Calculated properties

LiBiO2 [R-3m]
functional: WC
hole mass (harmonic mean over directions): 1.124 m_e

rock-salt VN [Fm-3m]
functional: DFT (LDA)
density of states within about 0.2 eV of the Fermi level: 0.768 states/eV per atom
mean Fermi velocity: 4.647 10⁵ m/s

InAlPAs [P3m1], -0.5% biaxial strain in the (0001) plane
functional: GW (G0W0@PBE)
calculated smallest direct gap: 1.965 eV

Zn4SeTe3 [P-4m2]
functional: rVV10
calculated band gap: 0.98 eV

Ga3AlN4 [P3m1], +1% biaxial strain in the (10-10) plane, other dimensions held
functional: HSE06@PBE
calculated band gap: 3.43 eV
experiment: Al0.25Ga0.75N (alloy, amorphous): optical gap 4.1 eV (film, from transmission cutoff near 300 nm, UV-visible transmission)

hexagonal close-packed elemental magnesium
functional: DFT (PBE)
resistivity times mean free path, ρλ (along c): 9.040 10⁻¹⁶ Ω m²

MgGa2Sb2 [R-3m]
functional: DFT (PBE)
bulk modulus: 44 GPa

AgCdInSb2 [Cmc2_1]
functional: DFT (PBE)
volume: 26.3 Å³ per atom

Ag2Cl3 [R-3c]
functional: DFT (PBEsol)
formation energy: -0.43 eV per atom

Ta3VO10 [Pm], -1% biaxial strain in the (001) plane
functional: DFT (PBE)
electron effective mass: 2.65 electron masses

BaPbHf2O6 [P4/mmm], +4.5% shear strain between [110] and [001]
functional: DFT (PBEsol)
remark: doubtful
hole mass (harmonic mean over directions): 1.504 m_e

TaMo [Cmmm], -0.8% biaxial strain in the (001) plane
functional: DFT (PBE)
density of states within about 0.2 eV of the Fermi level: 0.714 states/eV per atom
mean Fermi velocity: 6.586 10⁵ m/s
energy relative to the unstrained cell: 2.010 meV/atom
mean in-plane stress, positive in tension: -2.472 GPa

HfTaO4 [R-3m], -1% uniaxial strain along [0001]
functional: DFT (PBE)
lattice constant a: 3.562 Å
lattice constant c: 17.47 Å
density: 10.99 g/cm³
mean distance to the nearest neighbour: 2.173 Å
shortest distance from Ta to its first shell of neighbours: 2.165 Å
longest distance from Ta to its first shell of neighbours: 2.176 Å

Hf2PtSnS8, two-dimensional crystal
functional: hybrid DFT (HSE06)
calculated smallest direct gap: 2.208 eV

Cs2AuGaI6 [P4/mmm]
functional: MACE-MPA-0 (machine-learned potential)
formation energy: -0.92 eV per atom

Ta3V7P6 [P-62m]
functional: DFT (PBE)
formation energy: -0.78 eV per atom

NaAg2PS4 [I-42m]
functional: HSE06@PBE
calculated band gap: 2.84 eV

PtSSe [Cm], Cm order
functional: DFT (LDA)
remark: doubtful: it includes the strain energy of another functional's geometry
formation energy: -0.47 eV per atom

In2CdF4 [I4/mmm]
functional: DFT (PBEsol)
electron effective mass: 0.50 electron masses

Fe4Co3Ni [Cmmm], -1.5% uniaxial strain along [010]
functional: SevenNet-0 (machine-learned potential)
remark: doubtful: it relaxed to a cell whose proportions differ from the given one's by over 8%
uniaxial stress, positive in tension: 0.353 GPa

Sb2S2Te [I4/mmm]
functional: PBE+D3(BJ)
lowest optical phonon at the zone centre (negative if imaginary): -63.64 cm⁻¹

Mn3Co6Ga2Sn [P-3m1], -3.6% uniaxial strain along [0001]
functional: RPBE
density of states within about 0.4 eV of the Fermi level: 0.503 states/eV per atom
largest spin moment on one atom: 2.803 μB

PtPdSi [P-62m]
functional: DFT (PBE)
volume: 14.7 Å³ per atom

Ag3CuCo2Sn2 [P-4m2]
functional: vdW-DF-cx
calculated band gap: 0.00 eV

Ca2ZrTiO6 [P4/mmm], on the lattice of Sr2ZrTiO6
functional: DFT (PBEsol)
mean distance to the nearest neighbour: 2.121 Å
mean distance from the Ca site to its 12 nearest neighbours: 2.844 Å

stannite-type Cu2CdSnTe4, +2.4% biaxial strain in the (001) plane
functional: hybrid DFT (HSE06)
calculated smallest direct gap: 0.586 eV

Na2CaSnO4 [C2/m], -0.8% biaxial strain in the (010) plane
functional: DFT (PBEsol)
longest distance from O to its first shell of neighbours: 2.582 Å
strain normal to the (010) plane: 0.335 %

SnPt2S2Te3Se, two-dimensional crystal, +2.4% uniaxial strain along a shortest lattice vector
functional: PBE0@PBE
remark: doubtful
ionization energy: 6.06 eV

PtS2 [P-3m1], +1.6% uniaxial strain along [1-100], other dimensions held
functional: DFT (LDA)
lowest optical phonon at the zone centre (negative if imaginary): 290.8 cm⁻¹

SiO2 [P3121], +1.2% biaxial strain in the (0001) plane
functional: PBE+D3
energy relative to the unstrained cell: 1.073 meV/atom
mean in-plane stress, positive in tension: 1.110 GPa

Si7C [P-43m]
functional: DFT (PBE)
volume: 17.5 Å³ per atom

TaW3Mo2 [Cm], -2% uniaxial strain along [010]
functional: DFT (PBEsol)
density of states within about 0.2 eV of the Fermi level: 0.413 states/eV per atom
energy relative to the unstrained cell: 7.065 meV/atom
uniaxial stress, positive in tension: -6.955 GPa